Crystal & Space group & Case & Theory & Remark & E$_{surf}$ [J m-2] \\
\hline
Mn$_{8}$Sn$_{5}$ intermetallic & Pnma & (0 0 1) surface & DFT (r2SCAN) & - & 0.89 \\
MnPtCd & Imm2 & (013) surface & DFT (r2SCAN) & - & 1.23 \\
W2Be3Si & P63/mmc & (21-30) surface & DFT (r2SCAN) & - & 2.75 \\
hafnium tin oxide HfSnO$_{4}$ & Pmmm & (1 1 0) surface & DFT (r2SCAN) & may be polar & 1.53 \\
Pb$_{2}$InTe$_{2}$Br & Cmcm & (0 6 1) surface & r2SCAN+rVV10 & - & 0.28 \\
Y7Ga16Pb & P6/mmm & (10-12) surface & DFT (r2SCAN) & - & 1.19 \\
tantalum vanadium phosphide Ta$_{3}$VP$_{4}$ & P6$_{3}$/mmc & (10$\bar{1}$2) surface & DFT (r2SCAN) & - & 2.34 \\
calcium tin oxide Ca$_{3}$Sn$_{2}$O$_{7}$ & Amm2 & (0 1 0) surface & DFT (r2SCAN) & - & 1.42 \\
SrLaCu$_{4}$ intermetallic & P6/mmm & (11$\bar{2}$4) surface & DFT (r2SCAN) & - & 0.91 \\
cesium silver chromium telluride Cs$_{2}$AgCrTe$_{4}$ & Fddd & (0 1 2) surface & r2SCAN+rVV10 & perhaps lowered by a distortion & 0.24 \\
ZnPo & F$\bar{4}$3m & (2 1 1) surface & r2SCAN+rVV10 & - & 0.49 \\
Li$_{2}$PrBO$_{4}$ & I$\bar{4}$2m & (1 0 1) surface & DFT (r2SCAN) & may be polar & 1.53 \\